First-principles data

At the GLLB-SC level, monoclinic Al1 Au1 Cl4 (C2/m, #12) (pressure: 3 GPa) shows a hole conductivity effective mass (directional harmonic mean) of 2.348 m_0.